Within HSE06 ΔSCF on r2SCAN+rVV10 geometries, a C atom (in CH3; bonded to 3 H, and to Si of the surface; one of 2 alike) of reacted InMe3 (split into CH3In (on Si) and 2 × CH3 (on Si)) on dimerized Si(100) (2×1) with a monolayer of H, one on each dimer atom (surface concentration Γ = 0.85 nm⁻²) (remark: not checked against measurements; other products may be lower) is found to have a C 1s binding energy shift with respect to C bound to 3 H and one In in gaseous trimethylindium of -0.45 eV.
Substitutional carbon on the oxygen site next to substitutional nitrogen on the oxygen site (C_O–N_O) in corundum (aluminum(III) oxide) (charge -1, atom: C with 1 N at 1.85 Å and 4 Al at 1.90 to 2.08 Å, part of the defect) was studied in r2SCAN ΔSCF (remark: such values missed their lab check; less sure, as charge may have moved towards the hole), where its C 1s core-level binding energy shift relative to substitutional C on the Al site in charge state +1 equals -10.74 eV and its core-hole screening contribution to the C 1s binding-energy shift with respect to substitutional C_Al with charge +1 equals -0.70 eV.
A C atom (in C6H16MoN3; bonded to 3 H and N; one of 2 alike) of the adsorbed product of the step O-Mo(NtBu)2(NMe2)* → O-Mo(NtBu)(NMe2)(NH)* + Me2C=CH2 (earlier: Mo(NtBu)2(NMe2)2 binds at O-H and loses NMe2 as HNMe2) on α-cristobalite SiO2(101) with 4.9 single silanols per nm² (coverage 0.61 per nm²) was studied in PBEsol ΔSCF on r2SCAN+rVV10 geometries (remark: not checked against measurements; the product may have lower forms), where its core-level C 1s binding-energy shift (relative to C bonded to 3 H and N in gaseous Mo(NtBu)2(NMe2)2) equals 0.57 eV.
A C atom (in C4CrO4; bonded to O and Cr, and to 2 Ru of the surface) of reacted Cr(CO)6 (split into C4CrO4 (on Ru) and 2 × CO (on Ru)) on bare (0001)-oriented ruthenium surface (surface concentration Γ = 0.99 nm⁻²) was studied in r2SCAN ΔSCF on r2SCAN+rVV10 geometries (remark: not checked against measurements; other products may be lower), where its ΔBE(C 1s) vs. C bonded to O and Cr in Cr(CO)6(g), bare-surface work function added equals -3.69 eV, its initial-state part of the C 1s shift (relative to C bonded to O and Cr in gaseous Cr(CO)6, after adding the adsorbate-free surface's work function) equals -0.46 eV and its final-state (screening) part of the C 1s shift (relative to C bonded to O and Cr in gaseous Cr(CO)6, after adding the adsorbate-free surface's work function) equals -3.23 eV.
A C atom (in C2H6N; bonded to 3 H and N; one of 2 alike) of the adsorbed product of the step SiMe3* → SiMe2* + Me* (earlier: SiMe3(NMe2) dissociates at its bond to NMe2) on bare (111)-oriented copper surface (surface concentration Γ = 1.14 nm⁻²) was studied in PBEsol ΔSCF on r2SCAN+rVV10 geometries (remark: not checked against measurements; the product may have lower forms), where its C 1s BE shift from C attached to 3 H and one N in TMSDMA vapor, after addition of the adsorbate-free substrate's work function equals -1.20 eV.
A C atom (in C6H18N3O3Zr; bonded to 2 H, N and O) of the adsorbed product of the step O-Zr(NMe2)3* + O3 → O-Zr(NMe2)2(NMeCH2-OOOH)* (earlier: Zr(NMe2)4 binds at O-H and loses NMe2 as HNMe2) on hydroxylated (-111) surface of monoclinic ZrO2 with 4.5 bridging OH groups per nm² (surface concentration Γ = 0.75 nm⁻²) was studied in HSE06 ΔSCF on r2SCAN+rVV10 geometries (remark: not checked against measurements; the product may have lower forms), where its C 1s core-level shift relative to C bonded to 3 H and N in gas-phase Zr(NMe2)4 equals 0.90 eV.
A C atom (bonded to 3 H and N; one of 8 alike) of intact adsorbed Sn(NMe2)4 on bare (111)-oriented iridium surface (surface concentration Γ = 0.98 nm⁻²) was studied in PBEsol ΔSCF on r2SCAN+rVV10 geometries (remark: not checked against measurements; partly dissociated, with a bond stretched by over 18%; at best metastable, as a reacted form is lower; a charge-transfer final state, so the main line may lie higher), where its Fermi-referenced carbon 1s binding energy plus the adsorbate-free surface's work function, minus the 1s binding energy of carbon bonded to 3 H and N in gaseous Sn(NMe2)4 equals -0.25 eV.
A C atom (bonded to H, O and 2 C) of intact adsorbed AlMe2(OiPr) on hydroxylated (-111) face of monoclinic-phase HfO2 bearing 2.3 terminal and 2.3 bridging OH groups per square nanometer (surface concentration Γ = 0.76 nm⁻²) was studied in HSE06 ΔSCF on r2SCAN+rVV10 geometries (remark: not checked against measurements), where its ΔBE(C 1s) vs. C bonded to H, O and 2 C in AlMe2(OiPr)(g) equals -0.83 eV.